| Crystal | Space group | Case | Theory | Remark | Result |
|---|---|---|---|---|---|
| a shorted capacitor of tetragonal (P4mm) BaTiO3 (001) between SrO-ended SrRuO3(001) electrodes | - | 17 cation planes thick, ending in TiO2, cubic perovskite SrRuO3 strained to fit the film, abrupt single-domain model, with Al in place of all the outermost cations at its top interface, polarized toward the top interface, reached by spontaneous reversal from the opposite polarity | r²SCAN+rVV10 | not checked against measurements; sensitive to spin | out-of-plane electric field in the film (negative when opposite to the polarization) 0.0 MV/cm |
| aqueous conversion of [MoO2(C2H3O2)(OH)(H2O)2] (distorted octahedral, singlet, ligand bound by 1 carboxyl O) to [MoO2(C2H3O2)(OH)(H2O)] (octahedral, singlet, ligand bound by 2 carboxyl O) | - | balanced by liquid water; ligand, in any protonation state: acetate | LC-ωPBE-D3(BJ)/SMD//B3LYP-D4 with no outer waters | not checked against measurements | standard free energy change ΔG° at 25 °C -12.9 kJ mol⁻¹ |
| initially clean InP(110) after adsorption of 5.4 F atoms per nm² | - | removal of one surface atom as PF3(g), cell area 1.47 nm² | rev-vdW-DF2//r²SCAN+rVV10 | not checked against measurements; a rebuilt layer, which a real surface needn't reach; an upper bound | minimum removal energy over the sites sampled, any ligands coming from the surface 2.69 eV |
| Al3V (vanadium trialuminide) | I4/mmm | Va_V, tetragonal D0_22-ordered, space group I4/mmm (No. 139) | DFT (PBEsol) | the same calculation in r2SCAN missed its lab check on diffusion in compounds; uses lower magnetic states in which it wasn't relaxed | basal-plane migration energy 3.71 eV; Q⊥c (formation plus migration), stoichiometric crystal at 300 °C 4.97 eV |
| wurtzite AlN | P63mc | Ni on Al's site, net spin 2 μB at charge +1 and 3 μB at charge 0 | DD-r²SCAN | - | generalised configuration coordinate offset ΔQ between the +1 and 0 charge states 1.02 amu^½ Å; maximum displacement of any atom between the q = +1 and q = 0 geometries 0.09 Å |
| two hcp ruthenium(0001) electrodes joined by 12.3 silicon atoms per square nanometre | - | layers listed bottom to top, close-packed directions aligned | DFT (r2SCAN) | this method missed its lab check; an idealized interface; the parted faces rebuild; a lower structure may exist | work of separation W_sep at the weakest plane 4.05 J m⁻² |
| MoSi2 (molybdenum disilicide) | I4/mmm | Ag_Mo | PBEsol on r²SCAN geometries | not checked against measurements; may not be converged with the cell's size | Ag impurity formation energy, referenced to bulk Ag and bulk Mo 4.01 eV |
| periodic (101) heterostructure of rutile-structured TiO2 and SiO2 | - | 2 + 1 cation layers per period, relaxed at zero stress, P21/c, referred to the ideal rutile unit cell axes | r²SCAN+rVV10 | not checked against measurements | unit-cell edge length a 4.415 Å; b-axis length 4.439 Å; length of lattice vector c 2.886 Å; unit-cell volume per formula unit (V/Z) 28.28 Å^3; maximum deviation from 90° of the angles between lattice vectors 0.5 degrees |
| polar orthorhombic (Pca21) Hf0.5Zr0.5O2 | - | (011) film at -2% biaxial strain, one quasi-random Hf16Zr16O64 cell | r²SCAN+rVV10 | - | Z*(Hf), mean 5.25 e; Z*(Zr), mean 5.34 e; Z*(O), mean -2.65 e |
| N on O's site in amorphous InGaZnO4 (cooled at 3 K/ps) | - | at an O site originally bonded to Ga at 1.89 Å, Ga at 1.89 Å, Ga at 1.92 Å, Fermi level at the conduction band minimum, against ½N2 and ½O2 | hybrid DFT (HSE06) | a learned potential made the glass; not checked against measurements, and a related check on crystals missed; one site in one model | E^f (q = -1) 3.51 eV |
| wurtzite GaN co-doped with Zn (16.7% of cation sites) and Hf (16.7% of cation sites) | - | (0001) film, 0% biaxial strain, one Ga32Zn8Hf8N48 SQS | r²SCAN+rVV10 | this method missed its lab check | εxx^∞ (x ⊥ c) 5.91; optical dielectric constant along the c-axis 6.10 |
| polar orthorhombic (Pca21) Hf0.5Zr0.5O2 with Be on 9.38% of the cation sites and compensating vacancies on 4.69% of the O sites | - | stress-free, one quasi-random Zr15Hf14Be3O61 cell, single domain, axis 1 the long one and 3 along the polarization as counted from fluorite | r²SCAN+rVV10 | not checked against measurements | stiffness coefficient C44 73 GPa; stiffness coefficient C55 77 GPa; stiffness coefficient C66 95 GPa |
| polar orthorhombic (Pca21) ZrO2 with Sn on 25% of the cation sites | - | stress-free, one quasi-random Zr24Sn8O64 cell | DFT (r2SCAN) | not checked against measurements; uncertain, as one strain is very soft | BH 96 GPa; VRH shear modulus 70 GPa |
| Ge (germanium) | Fd-3m | under equibiaxial tensile strain in the (111) plane, relaxed along the normal | DFT (r2SCAN) | - | average in-plane true stress at 12% biaxial strain 11.5 GPa; average in-plane true stress at 14% biaxial strain 12.1 GPa; average in-plane true stress at 16% biaxial strain 12.5 GPa; average in-plane true stress at 18% biaxial strain 12.7 GPa; average in-plane true stress at 20% biaxial strain 12.7 GPa; average in-plane true stress at 22% biaxial strain 12.6 GPa |
| Si (silicon) | Fd-3m | cleavage along a (111) plane doped with As at Si sites, 1.95 As atoms/nm² (1 per 4 primitive surface cells), charge-neutral supercell, cleaved between atomic layers 2.36 Å apart | DFT (r2SCAN) | on a k-mesh that may miss the band edges | theoretical energy gap Eg with the separation across the cleavage plane rigidly increased by 2.2 Å 0.36 eV |
| α-cristobalite SiO2(101) with 4.9 single Si-OH groups per nm² | - | reaction O-Hf(MeCp)2(OMe)* + H2S → O-Hf(MeCp)2(SH)* + MeOH (co-reactant's ligand exchange; following O-H* + Hf(MeCp)2Me(OMe) → O-Hf(MeCp)2(OMe)* + CH4; the grafted Hf is bonded to one O of the surface), surface supercell of 1.63 nm² | ωB97M-V//r²SCAN+rVV10 | not checked against measurements | adsorption energy before reaction (negative if bound) -0.45 eV; reaction energy from separated reactants to separated products 0.23 eV; ΔE_rxn from the separated reactants to the separated products, at the most favourable site found 0.15 eV; reaction energy to the adsorbed product state, referenced to the separated reactants, before desorption -0.33 eV; energy of desorption of the gaseous product 0.56 eV |